[MACE-MPA-0 (machine-learned potential)] CuPd4Se (space group #12): lowest zone-center optical phonon frequency (negative if imaginary) = -39.10 cm⁻¹
[r²SCAN] Ga2AsBi (space group #122), at 1.5 gigapascals: relative change in volume ΔV/V0 = -2.510 %